Relaxed structures from a DFT study of the aqueous half-reaction [Ce(C5H7O2)(H2O)6]³⁺ + e⁻ ⇌ [Ce(C5H7O2)(H2O)6]²⁺; ligand, in any protonation state: acetylacetonate

They can include metastable forms and fragments. Learned potentials proposed many of the starting structures.

A dissolved species (5 C, 1 Ce, 21 H and 9 O atoms, charge +3, singlet), relaxed in B3LYP-D4 in a continuum of water:
36
pbc="F F F"
Ce 1.033 0.115 0.008
C -2.596 -1.739 -2.171
C -1.944 -0.921 -1.1
O -0.666 -0.839 -1.144
C -2.711 -0.282 -0.108
C -2.148 0.514 0.9
C -2.999 1.182 1.934
O -0.881 0.715 0.991
H -3.687 -1.772 -2.057
H -2.337 -1.313 -3.154
H -2.186 -2.762 -2.142
H -3.792 -0.405 -0.129
H -4.065 0.971 1.789
H -2.824 2.27 1.898
H -2.682 0.837 2.932
O 1.897 -1.643 -1.583
O 1.329 0.13 2.541
O 3.335 -0.54 0.799
O 0.075 1.917 -1.468
O 0.57 -2.085 1.097
O 2.813 0.978 -1.562
O 1.778 2.408 0.761
H 2.894 1.944 -1.619
H 1.307 3.11 0.282
H -0.226 -2.558 0.805
H 0.683 0.693 2.996
H 2.747 -2.051 -1.35
H 3.401 -1.395 1.257
H -0.892 1.875 -1.546
H 1.277 -2.377 -1.725
H 0.413 1.914 -2.379
H 0.494 -1.991 2.062
H 3.995 -0.566 0.087
H 2.737 0.661 -2.477
H 1.657 2.601 1.705
H 2.202 0.403 2.868

A dissolved species (5 C, 1 Ce, 19 H and 8 O atoms, charge +3, singlet), relaxed in B3LYP-D4 in a continuum of water:
33
pbc="F F F"
Ce 0.563 0.448 0.871
C -1.894 -3.124 -0.623
C -1.133 -1.849 -0.806
O -0.441 -1.446 0.199
C -1.172 -1.144 -2.022
C -0.43 0.024 -2.25
C -0.435 0.706 -3.582
O 0.299 0.566 -1.336
H -2.603 -2.997 0.211
H -1.193 -3.925 -0.333
H -2.437 -3.412 -1.531
H -1.768 -1.548 -2.838
H 0.598 0.76 -3.962
H -1.071 0.183 -4.307
H -0.789 1.742 -3.453
O 2.795 0.935 -0.056
O 0.47 2.922 0.684
O 1.791 1.476 2.787
O -1.803 1.152 0.695
O -0.513 -0.358 2.938
O 2.146 -1.299 1.62
H 2.819 1.483 -0.859
H 3.446 1.318 0.556
H 1.339 3.35 0.603
H -0.063 3.26 -0.055
H 2.076 0.866 3.489
H 1.371 2.228 3.236
H -2.439 0.43 0.834
H -2.045 1.553 -0.157
H -0.663 0.275 3.659
H -1.337 -0.865 2.841
H 2.786 -1.61 0.958
H 1.731 -2.098 1.988

A dissolved species (5 C, 1 Ce, 23 H and 10 O atoms, charge +3, singlet), relaxed in B3LYP-D4 in a continuum of water:
39
pbc="F F F"
Ce 0.901 0.007 0.305
C -3.103 -2.212 -0.19
C -2.227 -1.001 -0.29
O -1.045 -1.115 0.195
C -2.688 0.187 -0.878
C -1.897 1.346 -0.969
C -2.444 2.614 -1.55
O -0.682 1.382 -0.568
H -3.207 -2.495 0.87
H -4.094 -2.04 -0.628
H -2.61 -3.053 -0.704
H -3.709 0.221 -1.254
H -2.373 3.413 -0.794
H -3.486 2.502 -1.875
H -1.816 2.917 -2.404
O 1.101 -2.586 -0.564
O 2.784 0.518 1.941
O 2.178 1.656 -1.189
O -0.521 0.562 2.326
O 1.071 2.423 1.263
O 3.185 -0.841 -0.396
O 0.713 -0.521 -2.177
O 1.217 -1.788 2.105
H 1.858 -3.097 -0.235
H 0.312 -3.063 -0.261
H 3.309 -0.248 2.225
H 2.513 0.969 2.757
H 1.683 2.479 -1.332
H 2.264 1.256 -2.071
H -0.904 -0.207 2.777
H -0.047 1.065 3.008
H 0.407 2.977 0.821
H 1.922 2.863 1.107
H 3.214 -1.229 -1.286
H 3.869 -0.152 -0.392
H 0.779 -1.494 -2.176
H -0.137 -0.309 -2.594
H 0.528 -2.472 2.069
H 1.181 -1.435 3.009

A dissolved species (5 C, 1 Ce, 21 H and 9 O atoms, charge +3, singlet), relaxed in B3LYP-D4 in a continuum of water:
36
pbc="F F F"
Ce 1.016 0.157 -0.002
C -2.558 -1.777 -2.213
C -1.928 -0.947 -1.137
O -0.653 -0.834 -1.177
C -2.715 -0.329 -0.146
C -2.177 0.477 0.867
C -3.051 1.124 1.896
O -0.915 0.704 0.968
H -3.647 -1.835 -2.104
H -2.304 -1.342 -3.194
H -2.123 -2.789 -2.185
H -3.793 -0.476 -0.174
H -4.11 0.889 1.742
H -2.9 2.215 1.862
H -2.735 0.784 2.896
O 1.905 -1.647 -1.539
O 1.33 0.225 2.531
O 3.324 -0.458 0.78
O 0.007 1.939 -1.465
O 0.554 -2.023 1.134
O 2.649 1.055 -1.689
O 1.749 2.473 0.706
H 3.201 0.378 -2.115
H 1.266 3.161 0.219
H -0.246 -2.495 0.852
H 0.648 0.754 2.978
H 2.633 -2.187 -1.193
H 3.396 -1.243 1.349
H -0.954 1.863 -1.588
H 1.208 -2.27 -1.803
H 0.39 1.966 -2.358
H 0.478 -1.911 2.096
H 3.978 -0.581 0.072
H 3.258 1.74 -1.367
H 1.636 2.684 1.647
H 2.182 0.557 2.858

A dissolved species (5 C, 1 Ce, 21 H and 9 O atoms, charge +3, singlet), relaxed in B3LYP-D4 in a continuum of water:
36
pbc="F F F"
Ce -0.334 -0.829 0.426
C -1.549 3.055 -1.792
C -0.565 2.078 -1.227
O -1.053 1.048 -0.644
C 0.822 2.299 -1.342
C 1.78 1.404 -0.848
C 3.246 1.669 -0.996
O 1.457 0.313 -0.247
H -1.055 3.91 -2.268
H -2.209 3.408 -0.982
H -2.187 2.536 -2.526
H 1.164 3.202 -1.844
H 3.708 1.692 0.005
H 3.708 0.833 -1.547
H 3.442 2.613 -1.518
O 1.228 -2.631 -0.421
O -1.25 -1.707 2.656
O -0.607 -1.238 -2.01
O -0.438 1.045 2.074
O 1.491 -1.149 2.152
O -1.359 -3.134 0.31
O -2.822 -0.576 0.608
H 1.411 -3.32 0.24
H 2.097 -2.273 -0.669
H -1.024 -1.178 3.438
H -0.975 -2.615 2.867
H -1.306 -0.738 -2.462
H -0.683 -2.156 -2.318
H -0.237 1.926 1.719
H 0.178 0.915 2.815
H 1.429 -1.962 2.68
H 2.385 -1.147 1.773
H -1.261 -3.598 -0.538
H -2.303 -3.182 0.53
H -3.134 0.329 0.442
H -3.194 -0.842 1.465

A dissolved species (5 C, 1 Ce, 19 H and 8 O atoms, charge +3, singlet), relaxed in B3LYP-D4 in a continuum of water:
33
pbc="F F F"
Ce 0.071 -1.056 0.11
C -0.759 2.926 2.205
C -0.52 2.073 1
O -0.426 0.806 1.209
C -0.413 2.629 -0.284
C -0.248 1.851 -1.443
C -0.165 2.483 -2.797
O -0.166 0.569 -1.405
H -1.697 2.605 2.688
H -0.819 3.99 1.948
H 0.053 2.759 2.931
H -0.492 3.709 -0.39
H 0.81 2.23 -3.247
H -0.278 3.573 -2.748
H -0.944 2.051 -3.446
O -0.097 -3.578 0.25
O 1.307 -1.852 2.096
O 1.427 -1.973 -1.729
O 2.245 0.128 0.284
O -1.825 -1.724 -1.329
O -1.759 -1.623 1.681
H -2.192 -2.616 -1.207
H -1.863 -2.566 1.891
H 2.935 -0.189 -0.323
H 1.881 -1.193 2.521
H 0.641 -4.016 0.705
H 1.95 -1.341 -2.25
H 2.199 1.091 0.155
H 0.769 -2.242 2.806
H -1.694 -1.612 -2.285
H -0.185 -4.031 -0.605
H -1.772 -1.15 2.529
H 2.023 -2.713 -1.523

A dissolved species (5 C, 1 Ce, 23 H and 10 O atoms, charge +3, singlet), relaxed in B3LYP-D4 in a continuum of water:
39
pbc="F F F"
Ce -1.041 0.525 0.668
C 1.519 1.182 -2.618
C 1.429 0.039 -1.648
O 0.448 0.113 -0.789
C 2.328 -1.007 -1.687
C 2.38 -2.168 -0.826
C 3.445 -3.182 -1.144
O 1.617 -2.364 0.148
H 0.575 1.259 -3.181
H 1.653 2.123 -2.058
H 2.353 1.056 -3.319
H 3.087 -0.956 -2.469
H 3.347 -3.516 -2.19
H 3.382 -4.042 -0.465
H 4.438 -2.708 -1.056
O -2.764 2.276 1.231
O -1.316 2.387 -1.016
O 0.483 2.4 1.304
O -1.265 0.9 3.166
O 0.943 -0.363 1.872
O -1.064 -1.935 0.335
O -2.621 -0.059 -1.175
O -3.024 -0.67 1.718
H -0.127 -2.213 0.185
H -3.556 2.294 0.668
H -1.542 3.256 -0.645
H -1.364 0.094 3.7
H 1.314 -1.091 1.317
H -2.538 -0.975 -1.489
H 1.349 2.081 1.609
H -3.583 -1.135 1.074
H -1.391 -2.461 1.082
H -3.626 -0.088 2.211
H -2.52 0.507 -1.958
H -0.527 1.39 3.565
H 0.77 -0.743 2.749
H -3.087 2.209 2.145
H -0.568 2.539 -1.615
H 0.667 3.046 0.603

A dissolved species (5 C, 1 Ce, 17 H and 7 O atoms, charge +3, singlet), relaxed in B3LYP-D4 in a continuum of water:
30
pbc="F F F"
Ce 0.956 0.133 0.513
C -1.706 1.152 -3.066
C -1.425 0.494 -1.754
O -0.264 0.714 -1.242
C -2.376 -0.321 -1.118
C -2.134 -0.963 0.105
C -3.176 -1.807 0.765
O -1.006 -0.86 0.723
H -0.968 0.798 -3.805
H -1.564 2.24 -2.961
H -2.721 0.937 -3.422
H -3.345 -0.458 -1.595
H -4.097 -1.855 0.173
H -3.394 -1.387 1.762
H -2.773 -2.821 0.921
O 1.743 -2.115 1.004
O 0.432 0.631 2.833
O 3.196 0.591 1.452
O 1.15 2.562 0.508
O 2.401 -0.327 -1.392
H 1.228 -2.647 1.635
H 3.351 -0.457 -1.23
H 3.682 -0.166 1.82
H 1.155 0.855 3.443
H 1.141 3.022 -0.349
H 1.85 2.977 1.04
H 2.327 0.239 -2.179
H 3.825 1.064 0.881
H -0.165 0.031 3.313
H 2.68 -2.26 1.219

A dissolved species with 12 outer waters (5 C, 1 Ce, 45 H and 21 O atoms, charge +3, singlet), relaxed in B3LYP-D4 in a continuum of water:
72
pbc="F F F"
Ce -1.021 -0.371 0.579
C -4.683 -2.097 -1.599
C -3.99 -1.085 -0.737
O -2.813 -1.396 -0.331
C -4.614 0.125 -0.392
C -4.024 1.067 0.468
C -4.757 2.311 0.872
O -2.848 0.917 0.957
H -5.683 -1.765 -1.902
H -4.066 -2.286 -2.492
H -4.757 -3.049 -1.048
H -5.618 0.318 -0.764
H -5.761 2.359 0.433
H -4.17 3.189 0.556
H -4.827 2.347 1.971
O 0.028 -1.795 -1.213
O -1.257 -0.237 3.004
O 1.364 -0.604 1.272
O -1.376 0.871 -1.508
O -1.034 -2.624 1.433
O 2.261 0.944 -1.956
O -0.169 1.944 1.076
H 3.121 0.529 -1.746
H -0.397 2.592 0.359
H -1.199 -3.295 0.722
H -1.388 0.699 3.311
H 0.945 -2.081 -0.969
H 1.851 -1.294 0.734
H -0.869 0.536 -2.288
H 0.114 -1.343 -2.089
H -1.173 1.837 -1.455
H -0.322 -3.016 2.02
H 1.901 0.223 1.212
H 2.349 1.918 -1.864
H 0.81 2.015 1.176
H -0.462 -0.575 3.485
O 2.969 -4.513 1.348
H 2.852 -5.398 0.966
H 3.826 -4.549 1.803
O 4.469 -0.682 -1.292
H 5.082 -0.371 -0.607
H 5.039 -0.956 -2.029
O 2.508 -2.377 -0.314
H 2.793 -3.168 0.199
H 3.304 -1.922 -0.672
O 1.138 -1.182 3.939
H 1.704 -0.708 4.566
H 1.438 -0.924 3.036
O 2.749 5.152 -3.89
H 3.366 4.688 -4.478
H 1.989 5.366 -4.454
O 0.797 -3.751 2.996
H 1.075 -2.958 3.503
H 1.579 -4.012 2.461
O -0.584 3.436 -1.112
H 0.35 3.632 -1.383
H -1.083 4.263 -1.179
O -1.471 2.416 3.482
H -0.878 2.762 4.166
H -0.962 2.475 2.642
O 2.057 3.699 -1.688
H 2.315 4.227 -2.486
H 2.518 4.114 -0.942
O 2.558 1.84 1.208
H 3.098 2.169 1.944
H 3.005 2.127 0.396
O 0.314 -0.176 -3.329
H 0.387 -0.264 -4.29
H 1.139 0.269 -2.99
O -1.333 -4.184 -0.782
H -0.725 -4.937 -0.835
H -0.847 -3.433 -1.186

A dissolved species with 12 outer waters (5 C, 1 Ce, 45 H and 21 O atoms, charge +3, singlet), relaxed in B3LYP-D4 in a continuum of water:
72
pbc="F F F"
Ce 0.144 0.265 0.481
C -3.531 -1.083 -2.007
C -2.855 -0.42 -0.845
O -1.592 -0.582 -0.749
C -3.604 0.344 0.074
C -3.031 0.996 1.173
C -3.867 1.792 2.129
O -1.774 0.95 1.427
H -4.621 -0.974 -1.966
H -3.152 -0.632 -2.938
H -3.256 -2.149 -2.03
H -4.679 0.421 -0.074
H -4.931 1.775 1.862
H -3.505 2.833 2.139
H -3.731 1.39 3.147
O 0.981 -1.546 -0.899
O 0.274 0.385 3.114
O 2.414 -0.293 1.432
O -0.797 1.974 -1.089
O -0.458 -1.906 1.561
O 1.907 1.078 -1.189
O 0.948 2.568 1.231
H 2.758 0.584 -1.135
H 0.361 2.869 1.964
H -0.945 -2.554 0.975
H -0.006 1.292 3.384
H 1.786 -2.076 -0.682
H 2.394 -1.186 1.863
H -0.662 1.611 -1.999
H 0.384 -2.148 -1.414
H -0.318 2.839 -1.091
H -1.015 -1.798 2.374
H 3.103 -0.355 0.725
H 2.123 2.02 -1.1
H 1.848 2.494 1.65
H 1.18 0.28 3.443
O -1.751 -1.331 3.876
H -1.032 -0.663 3.899
H -1.558 -1.942 4.604
O 0.579 2.599 -5.443
H 1.458 2.527 -5.848
H 0.508 3.53 -5.18
O -0.557 2.98 3.491
H -1.519 3.093 3.441
H -0.255 3.579 4.192
O 2.031 -2.837 2.248
H 1.07 -2.667 2.097
H 2.115 -3.214 3.136
O 3.176 -3.049 -0.245
H 3.235 -3.928 -0.648
H 2.898 -3.185 0.689
O -0.54 -3.208 -2.385
H -0.004 -3.944 -2.719
H -0.724 -2.625 -3.173
O 4.09 -0.511 -0.706
H 5.034 -0.306 -0.626
H 4.004 -1.49 -0.692
O -0.93 -1.483 -4.407
H -0.415 -1.718 -5.194
H -0.518 -0.648 -4.067
O -1.792 -3.638 0.03
H -1.424 -3.545 -0.88
H -1.628 -4.559 0.281
O 3.35 2.125 2.376
H 3.157 1.167 2.273
H 3.346 2.289 3.331
O 0.106 0.83 -3.4
H 0.321 1.478 -4.114
H 0.904 0.773 -2.838
O 0.638 4.303 -0.857
H 1.413 4.327 -1.439
H 0.938 3.833 -0.045

A dissolved species with 12 outer waters (5 C, 1 Ce, 43 H and 20 O atoms, charge +3, singlet), relaxed in B3LYP-D4 in a continuum of water:
69
pbc="F F F"
Ce -0.664 -0.311 -0.723
C -1.687 -4.212 -2.959
C -1.532 -2.724 -2.859
O -1.294 -2.256 -1.688
C -1.658 -1.905 -3.992
C -1.569 -0.505 -3.93
C -1.782 0.34 -5.149
O -1.315 0.123 -2.84
H -2.507 -4.534 -2.297
H -0.766 -4.694 -2.592
H -1.891 -4.536 -3.987
H -1.875 -2.372 -4.951
H -0.876 0.94 -5.33
H -2.009 -0.266 -6.035
H -2.606 1.045 -4.958
O 1.392 -0.842 -1.965
O 0.489 1.852 -1.255
O -0.107 0.808 1.473
O -2.447 1.347 -0.463
O -2.205 -1.327 0.893
O 0.739 -1.887 0.524
H 1.564 -0.184 -2.69
H 2.163 -0.79 -1.353
H 1.373 1.958 -0.805
H -0.053 2.625 -0.955
H 0.681 0.454 1.972
H 0.122 1.732 1.282
H -3.05 1.197 0.307
H -2.098 2.27 -0.368
H -2.874 -0.705 1.27
H -1.716 -1.71 1.667
H 1.657 -1.538 0.585
H 0.41 -2.057 1.444
O 1.587 1.188 -3.742
H 2.466 1.582 -3.847
H 1.16 1.7 -3.023
O 2.113 0.102 2.793
H 2.058 -0.6 3.46
H 2.648 -0.265 2.056
O -0.424 3.941 2.431
H -1.01 3.3 2.898
H -0.559 4.795 2.87
O 3.129 -0.585 0.227
H 3.159 0.398 0.125
H 4.056 -0.919 0.157
O 2.841 2.122 -0.002
H 3.494 2.702 -0.422
H 2.649 2.514 0.894
O -0.992 -4.863 3.603
H -1.698 -4.972 4.26
H -0.218 -5.29 4.004
O 2.222 2.951 2.489
H 1.307 3.311 2.522
H 2.156 2.039 2.835
O 5.651 -1.638 0.051
H 6.278 -1.268 0.694
H 6.078 -1.5 -0.81
O -1.164 3.71 -0.188
H -0.917 3.893 0.755
H -1.443 4.553 -0.575
O -1.91 1.772 3.347
H -1.785 1.47 4.26
H -1.272 1.254 2.804
O -3.829 0.674 1.758
H -3.33 1.119 2.485
H -4.772 0.73 1.971
O -0.584 -2.3 2.825
H -0.719 -3.223 3.163
H -0.437 -1.738 3.601
